- Al₃FeSi₂ [Pbcn, no. 60]: r²SCAN calculated band gap 0.00 eV